crystal  system  method  remark  initial-state average ICOHP of the back bonds to Si left unbroken, for surface Si that gains 2 added S neighbors [eV]  ICOHP_avg,after of retained Si–Si back bonds for surface Si coordinated by 2 added S [eV]
initially clean Si(100)-p(2×2) with buckled dimers after adsorption of 3.4 S atoms per nm²  1.18 nm² surface cell  r2SCAN+rVV10  a rebuilt layer, which a real surface needn't reach; from a provisional projection  -5.46  -5.57